Calculated properties

Within r²SCAN+rVV10, initially bare Si0.5Ge0.5(100), with buckled dimers (p(2×2)), after adsorbing 6.5 F per nm² (1.23 nm² slab cell) (remark: a rebuilt layer, which a real surface needn't reach; one random arrangement of the alloy) is found to have a number of broken back bonds in the cell of 5.
acetone adsorbed on bare Si(100), with buckled dimers (p(2×2)) (non-dissociative adsorption, θ = 0.85 nm⁻²) was studied in r²SCAN+rVV10, where its shortest bond from adsorbate C to surface Si equals 1.99 Å, its shortest bond from adsorbate O to surface Si equals 1.69 Å and its largest change in C-O bond length on adsorption equals 0.261 Å.
tetragonal (P42/nmc) Hf0.5Zr0.5O2 with Ce on 6.25% of the cation sites (clamped to the polar phase's (001) plane at -3% biaxial strain, in its own lowest orientation, one quasi-random Hf15Zr15Ce2O64 cell) was studied in r²SCAN+rVV10, where its effective coordination number of Ce equals 7.5, its mean bond length of Ce equals 2.272 Å, its effective coordination number of Hf equals 6.4, its mean bond length of Hf equals 2.121 Å, its effective coordination number of Zr equals 6.7 and its mean bond length of Zr equals 2.142 Å.
MoO(NH3)Cl4_ads → MoOCl4_ads + NH3_ads on Mo2N(001) (β phase, Mo/N surface termination) was studied in harmonic transition-state theory on rev-vdW-DF2 (remark: this method missed its lab check on barriers; only an estimate, as no saddle converged; further bonds break past the saddle), where its log10 of the forward rate constant in s⁻¹ (200 °C) equals 11.1, its log10 of the forward rate constant in s⁻¹ (300 °C) equals 11.8 and its log10 of the forward rate constant in s⁻¹ (400 °C) equals 12.3.
the gas-phase dissociative electron attachment e⁻ + MoO(OMe) → Mo(OMe)⁻ + O was studied in PBE0-D3(BJ)//ωB97X-D3(BJ) (remark: not checked against measurements), where its thermochemical threshold energy at 0 K equals 6.00 eV.
orthorhombic Pbca (antipolar) Hf0.5Zr0.5O2 doped with Ca at a 3.12% cation-site fraction and O-deficient through 1.56% compensating and 1.56% uncompensated O-site vacancies (zero pressure, one Zr16Hf15CaO62 SQS) was studied in r²SCAN+rVV10, where its mean Bader charge of Ca equals 1.59 e, its mean Bader charge of Hf equals 2.72 e, its mean Bader charge of Zr equals 2.62 e and its mean Bader charge of O equals -1.36 e.
a shorted capacitor of monoclinic (P21/c) Hf0.5Zr0.5O2 (001) between Mo(110) electrodes (8 cation planes thick, ordered alloy, clamped to the polar phase's lattice, twofold axis a along the polar phase's long axis, bcc Mo strained to fit the film, abrupt single-domain model, at the wider of its two interfaces) was studied in r²SCAN+rVV10 (remark: not checked against measurements), where its areal density of contacts from the film's O to the electrode's Mo equals 12.6 per nm², its shortest length of contacts from the film's O to the electrode's Mo equals 2.08 Å, its mean length of contacts from the film's O to the electrode's Mo equals 2.20 Å, its areal density of contacts from the film's Hf to the electrode's Mo equals 11.4 per nm², its shortest length of contacts from the film's Hf to the electrode's Mo equals 2.83 Å and its mean length of contacts from the film's Hf to the electrode's Mo equals 3.20 Å.
The reaction [C2H3O2]* + Mo(PhEt)2 → [C2H3O2]Mo(PhEt)* + PhEt (Mo(PhEt)2 = bis(ethylbenzene)molybdenum) at a full inhibitor layer of acetic acid (bound by AcOH + NH2* → C2H3O2* + NH3; 4.3 per nm²) on amorphous Si3N4 with 4.3×10¹⁴ cm⁻² NH2 and 4.3×10¹⁴ cm⁻² NH (1.16 nm² periodic slab, gas held at 10 Pa) was studied in transition-state theory on rev-vdW-DF2//r²SCAN+rVV10 (remark: not checked against measurements; crowded by its periodic images; from a constrained structure, not a true saddle; its edge-sharing tetrahedra may be unusually reactive; one patch of a glass that a learned potential made; the slab has a lower form; the top may be a constrained point on the way into the layer; with estimated vibrations), where its log10 of the net rate per site in s⁻¹, ignoring competing reactions (150 °C) equals -22.7, its log10 of the net rate per site in s⁻¹, ignoring competing reactions (250 °C) equals -18.9 and its log10 of the net rate per site in s⁻¹, ignoring competing reactions (350 °C) equals -16.4.